Computed values

PET-OMat-S (machine-learned potential) predicts that a neutral selenium vacancy defect in trigonal ordered CdSe0.5Te0.5 in P3m1, trigonal (36-atom cell, from the pure elements) has a defect formation enthalpy ΔHf of 2.48 eV.
GGA-PBEsol gives a neutral aluminum antisite on the phosphorus site (site 4 of 6) in monoclinic ordered Ga0.5Al0.5P in Pm, monoclinic (24-atom cell, from the pure elements) (remark: doubtful) a defect formation enthalpy ΔHf of 3.64 eV.
LDA gives a silicon atom occupying an arsenic lattice site (site 4 of 6) in trigonal GaAl5As6 in P3m1, trigonal (4.17% Si) (remark: doubtful) a total spin magnetic moment of the cell of 0.004 μ_B and a maximum local spin moment of 0.000 μ_B.
PET-OMat-S (machine-learned potential) gives rhombohedral GaAlO3 in R-3, rhombohedral an atomic volume of 9.4 Å³/atom.
r²SCAN gives the (10-10) surface of PdNi2 in P-3m1 (11.4 Å film) a net magnetization of 0.62 μB per atom.
r²SCAN gives orthorhombic Ta2NbN3 in Amm2, orthorhombic a DOS near EF (about ±0.2 eV) of 0.035 states/eV per atom.
PBE+D3 gives an arsenic atom occupying a sulfur lattice site (site 7 of 7) in monoclinic ordered SnS1.75Se0.25 in Pm, monoclinic (1 in 14) a maximum local spin moment of 0.447 μ_B.
GGA-PBE gives α-cristobalite germanium oxide in P41212, tetragonal a calculated band-gap energy of 3.58 eV. In the lab, GeO2 (rutile, P42/mnm) shows a band gap of 4.68 eV.
GGA-PBEsol predicts that a mercury atom occupying an aluminum lattice site (next to 6 Al and 6 Nb) in trigonal Ti3Nb3Al2C4 in P3m1, trigonal (25% Hg) has a lattice constant a of 3.107 Å, a unit-cell edge length c of 18.70 Å, an average distance from the dopant site to its 12 nearest neighbors of 3.062 Å and a lattice volume change on a per-atom basis of 1.490 %.
MACE-MPA-0 (machine-learned potential) predicts that the (100) surface plane of monoclinic Na4PdPtAs4 in C2/m, monoclinic (6.8 Å film) has a surface energy per unit area of 0.27 J/m^2.
SevenNet-l3i5 (machine-learned potential) gives a neutral gallium vacancy defect (next to 4 As) in orthorhombic Ga2AlAs2Sb in Imm2, orthorhombic (30-atom cell, from the pure elements) a defect formation enthalpy ΔHf of 1.91 eV.
LDA gives the (11-20) surface plane of hexagonal LaGa2 in P6/mmm, hexagonal (10.7 Å film) an E_vac − EF of 4.07 eV.
GGA-PBEsol predicts that a neutral phosphorus vacancy defect (site 1 of 2) in tetragonal ordered AlP0.5As0.5 in P-4m2, tetragonal (24-atom cell) has an average outward displacement of the defect's nearest neighbors of -0.106 Å and a maximum host-atom displacement of 0.837 Å.
GGA-PBEsol gives the (100) surface plane of tetragonal LiSc in P4/nmm, tetragonal (9.6 Å film) a surface energy per unit area of 0.96 J/m^2.
r²SCAN gives the (100) surface of HfZrO4 in P21 (5.1 Å film) a VBM depth below vacuum of 7.63 eV.
GGA-PBEsol predicts that the (110) surface plane of tetragonal NbW2CrP2 in P4mm, tetragonal (6.8 Å film) (remark: doubtful) has an E_vac − EF of 4.66 eV.
LDA predicts that rhombohedral Zr3Si3N8 in R3, rhombohedral has a calculated width of the largest electronic gap close to EF of 2.370 eV and a calculated occupied-unoccupied gap of 2.370 eV.
PET-OMat-S (machine-learned potential) gives VNbC2 in P-6m2 a formation energy per atom of -0.38 eV/atom.
GGA-PBE predicts that rhombohedral InAlO3 in R3c, rhombohedral has a calculated Eg (direct) of 2.345 eV.
GGA-PBE gives the (11-20) surface plane of trigonal ordered Ga0.5Al0.5Sb in P3m1, trigonal (11.0 Å film) a calculated Eg (direct) of 1.009 eV.
PET-OMat-S+D3(BJ) (machine-learned potential) predicts that trigonal lithium indium telluride in P3m1, trigonal has a G_VRH of 9.42 GPa, a polycrystalline Young's modulus (Hill) of 25.17 GPa, an elastic modulus C11 of 44.58 GPa, an elastic modulus C12 of 26.96 GPa, an elastic modulus C13 of 12.17 GPa and an elastic modulus C33 of 42.00 GPa.
GGA-PBEsol gives the (11-20) surface plane of trigonal TiSiC2 in P3m1, trigonal (9.7 Å film) a VBM depth below vacuum of 4.31 eV.
LDA gives trigonal Cd3Zn3S4Se2 in P3m1, trigonal an atomic volume of 22.5 Å³/atom.
GGA-PBE gives the (010) surface of Hg3Se2Te in Imm2 (13.6 Å film) an electron affinity χ of 4.96 eV.